DFT results

With LAK on r2SCAN geometries, we obtain for a Zn atom (bonded to 4 O and 1 H; to 4 O without the defect; 1.74 Å from the defect) at interstitial H (charge -1; as H on metal; nearest metals Zn at 1.6 Å, Zn at 1.7 Å, Zn at 3.0 Å, Ga at 3.1 Å and Zn at 3.2 Å) in amorphous InGaZnO4 (remark: such values missed their lab check; a learned potential made the glass; usually not the lowest form at this charge) a nuclear quadrupole coupling constant C_Q of ⁶⁷Zn of 33.2 MHz.